{"formula": "clean monoclinic HfO2(001) surface", "case": "C atom (in C2H3O; bonded to O and C, and to O of the surface) of reacted acetic acid (split into C2H3O (on Hf and O) and OH (on Hf)), coverage 0.95 per nm²", "xc": "HSE06 ΔSCF on r²SCAN+rVV10 geometries", "remark": "its lab check passed, but had no case like this; the surface is metastable, as it has a lower form; other products may be lower; less sure, as electrons probably drifted into a level that the hole pulls down", "C 1s XPS peak position on a binding-energy scale zeroed at the adsorbate-free surface's vacuum level and calibrated with one measured line [eV]": 295.30}
{"formula": "α-cristobalite SiO2(101) with 4.9 Q³ silanols/nm²", "case": "C atom (in C8H21HfN2; bonded to 2 H, N and C; C-N 1.46 Å, C-C 1.53 Å; one of 3 alike) of the adsorbed product of the step O-Hf(NEt2)3* → O-HfH(NEt2)2* + EtN=CHMe (earlier: Hf(NEt2)4 binds at O-H and loses NEt2 as HNEt2), coverage 0.61 per nm²", "xc": "PBEsol ΔSCF on r²SCAN+rVV10 geometries", "remark": "its lab check passed, but had no case like this; the product may have lower forms", "C 1s XPS peak position on a binding-energy scale zeroed at the adsorbate-free surface's vacuum level and calibrated with one measured line [eV]": 290.57}
{"formula": "(2×2)-O/Ru(0001) (0.25 ML, hcp hollow)", "case": "C atom (bonded to 3 H and Hf, and to Ru of the surface) of intact adsorbed HfCp2Me2, coverage 0.99 per nm²", "xc": "RPBE ΔSCF on r²SCAN+rVV10 geometries", "remark": "its lab check passed, but had no case like this; at best metastable, as a reacted form is lower", "C 1s binding energy (referenced to the Fermi level, calibrated to one measured line) [eV]": 284.04}
{"formula": "bare AlN(10-10) surface", "case": "C atom (in C2H5S; bonded to 3 H and C) of reacted EtSH (split into C2H5S (on Al) and H (on N)), coverage 1.08 per nm²", "xc": "r²SCAN ΔSCF on r²SCAN+rVV10 geometries", "remark": "its lab check passed, but had no case like this; other products may be lower", "C 1s XPS peak position on a binding-energy scale zeroed at the adsorbate-free surface's vacuum level and calibrated with one measured line [eV]": 289.61}
{"formula": "Mo(110)-(2×1) with 0.5 ML of O in threefold hollow sites", "case": "C atom (bonded to H and 2 N) of intact adsorbed imidazole, coverage 0.89 per nm²", "xc": "r²SCAN ΔSCF on r²SCAN+rVV10 geometries", "remark": "its lab check passed, but had no case like this; at best metastable, as a reacted form is lower", "C 1s binding energy (referenced to the Fermi level, calibrated to one measured line) [eV]": 286.28}
{"formula": "non-crystalline InGaZnO4 carrying 6.9 OH per nm² of surface", "case": "C atom (bonded to 3 H and C) of intact adsorbed EtSH, coverage 0.86 per nm²", "xc": "r²SCAN ΔSCF on r²SCAN+rVV10 geometries", "remark": "its lab check passed, but had no case like this; one small patch, and a learned potential made the glass; the surface is metastable, as it has a lower form", "C 1s XPS peak position on a binding-energy scale zeroed at the adsorbate-free surface's vacuum level and calibrated with one measured line [eV]": 290.45}
{"formula": "amorphous Al2O3 with 7.2 OH per nm²", "case": "C atom (bonded to H, 2 C and Co; one of 5 alike) of intact adsorbed CoCp(CO)2, coverage 0.90 per nm²", "xc": "PBEsol ΔSCF on r²SCAN+rVV10 geometries", "remark": "its lab check passed, but had no case like this; one small patch, and a learned potential made the glass; the surface is metastable, as it has a lower form", "C 1s XPS peak position on a binding-energy scale zeroed at the adsorbate-free surface's vacuum level and calibrated with one measured line [eV]": 290.84}
{"formula": "hydroxylated monoclinic ZrO2(-111) surface (4.5 bridging OH/nm²)", "case": "C atom (bonded to 3 H and Si; one of 3 alike) of intact adsorbed SiMe3(NMe2), coverage 0.75 per nm²", "xc": "r²SCAN ΔSCF on r²SCAN+rVV10 geometries", "remark": "its lab check passed, but had no case like this; a bond of the surface opens", "C 1s XPS peak position on a binding-energy scale zeroed at the adsorbate-free surface's vacuum level and calibrated with one measured line [eV]": 289.19}
{"formula": "F/Si(100)-(2×1) (1 ML, one F per dimer atom)", "case": "C atom (bonded to H, N and C; one of 2 alike) of intact adsorbed pyridine, coverage 0.85 per nm²", "xc": "HSE06 ΔSCF on r²SCAN+rVV10 geometries", "remark": "at best metastable, as a reacted form is lower; less sure, as electrons probably drifted into a level that the hole pulls down", "C 1s XPS peak position on a binding-energy scale zeroed at the adsorbate-free surface's vacuum level and calibrated with one measured line [eV]": 292.35}
{"formula": "bare Ir(111) surface", "case": "C atom (in C4H10NSi; bonded to 2 H, N and C; one of 2 alike) of reacted SiH3(NEt2) (split into C4H10NSi (on Ir) and 3 × H (on Ir)), coverage 0.98 per nm²", "xc": "r²SCAN ΔSCF on r²SCAN+rVV10 geometries", "remark": "its lab check passed, but had no case like this; other products may be lower; the hole is probably overscreened in this small cell; a charge-transfer final state, so the main line may lie higher", "C 1s binding energy (referenced to the Fermi level, calibrated to one measured line) [eV]": 285.63}
{"formula": "bare TiN(100) surface", "case": "C atom (in C5H2F5O2; bonded to 2 C and O; one of 2 alike) of reacted hexafluoroacetylacetone (enol) (split into C5H2F5O2 (on Ti) and F (on Ti)), coverage 0.86 per nm²", "xc": "PBEsol ΔSCF on r²SCAN+rVV10 geometries", "remark": "its lab check passed, but had no case like this; other products may be lower", "C 1s binding energy (referenced to the Fermi level, calibrated to one measured line) [eV]": 286.97}
{"formula": "gaseous tetrakis(tert-butoxo)tin (Sn(OtBu)4)", "case": "C atom (bonded to 3 H and C; one of 12 alike), isolated molecule", "xc": "HSE06 ΔSCF on r²SCAN+rVV10 geometries", "carbon 1s ionisation energy referred to the vacuum level and calibrated against one measured line [eV]": 290.09, "C 1s XPS peak shift in binding energy, referenced to C with 4 bonded H neighbours in CH4 vapour [eV]": -0.75}